Within PBEsol + dilute-defect thermodynamics, Ti vacancy in TiSi2 (space group Cmcm) (remark: not checked against measurements) is found to have an effective defect formation energy in the stoichiometric compound at low temperature of 1.03 eV.

Within RPBE + dilute-defect thermodynamics, an Al-site vacancy in hexagonal Al₅W (space group P6₃22, no. 182) (Al 6g site) (remark: not checked against measurements) is found to have an effective defect formation energy in the stoichiometric compound at low temperature of 1.38 eV.

Al on Sc's site in Al3Sc (space group Pm-3m) was studied in PBEsol + dilute-defect thermodynamics (remark: not checked against measurements), where its effective defect formation energy in the stoichiometric compound at low temperature equals 1.68 eV.

The Al self-interstitial in cubic Al₂Lu (space group Fd3̄m, no. 227) was studied in PBEsol + dilute-defect thermodynamics (remark: not checked against measurements; a host atom left its site as it relaxed), where its effective defect formation energy in the stoichiometric compound at low temperature equals 3.77 eV.

Within RPBE + dilute-defect thermodynamics, an Al-site vacancy in cubic Al₂Ca (space group Fd3̄m, no. 227) (remark: not checked against measurements) is found to have an effective defect formation energy in the stoichiometric compound at low temperature of 1.20 eV.